First-principles data

crystal, symmetry, system, functional, remark, result, observed
SrRuN₂, "P4/nmm, No. 129", -, DFT (r2SCAN), -, DOS within ~0.2 eV of EF 0.512 states/eV per atom, -
CoNiSi, "F4̄3m, No. 216", with the lattice vectors of PtNiSi, DFT (PBE), -, DOS within ~0.2 eV of EF 1.733 states/eV per atom; mean Fermi speed 1.784 10⁵ m/s; spin polarization near EF -69.22 %; maximum local spin moment 1.581 Bohr magnetons, -
inverse perovskite Sc₃InN, -, (001) in-plane biaxial strain of +1%, DFT (PBE), -, DOS within ~0.2 eV of EF 0.506 states/eV per atom; ΔE vs. the undeformed cell 2.561 meV/atom; average in-plane stress (tensile positive) 2.241 GPa, -
In₄C₂Ge, "R3m, No. 160", under an applied pressure of 4 GPa, rev-vdW-DF2, "doubtful: the average over energy may be far from the value at the Fermi level itself, and can even change the other way", DOS within ~0.2 eV of EF 0.343 states/eV per atom, -
Hg₂AsF, "P6̄m2, No. 187", (0001) in-plane biaxial strain of +0.75%, DFT (PBE), -, DOS within ~0.2 eV of EF 0.286 states/eV per atom; mean Fermi speed 5.794 10⁵ m/s; average in-plane stress (tensile positive) 0.693 GPa, -
CoPtPdRu, Pmmm, -, DFT (PBE), -, DOS within ~0.2 eV of EF 1.447 states/eV per atom; mean Fermi speed 3.044 10⁵ m/s; spin polarization near EF -14.84 %; maximum local spin moment 1.907 Bohr magnetons, -
Ga2AlNAs2, P3m1, "+1.5% biaxial strain in the (0001) plane, other dimensions held", TPSS, -, DOS within ~0.2 eV of EF 0.100 states/eV per atom, -
Ge₂Pb₃C₃Sn₂, "P3m1, No. 156", -, DFT (LDA), -, DOS within ~0.2 eV of EF 0.220 states/eV per atom, -
WSe₂, -, "nanosheet, with the lattice vectors of TiSe₂", rev-vdW-DF2, -, DOS within ~0.2 eV of EF 0.406 states/eV per atom, -
hcp Cu, P63/mmc, -, DFT (PBEsol), -, DOS within ~0.2 eV of EF 0.324 states/eV per atom; mean Fermi speed 9.930 10⁵ m/s; arithmetic mean of the Voigt and Reuss shear moduli 58.51 GPa; E_VRH 157.2 GPa; second-order elastic constant C11 251.6 GPa; second-order elastic constant C12 145.4 GPa, "Cu (Fm-3m): Young's modulus = 117 GPa (hard temper); Cu (fcc, Fm-3m): shear modulus = 46 GPa"
AlCu, "Pmmn, No. 59", -, RPBE, -, DOS within ~0.2 eV of EF 0.247 states/eV per atom, -
Co₃Pt₂Ni₂, "I4/mmm, No. 139", -, DFT (PBE), -, DOS within ~0.2 eV of EF 1.293 states/eV per atom; spin polarization near EF -69.99 %; maximum local spin moment 1.794 Bohr magnetons, -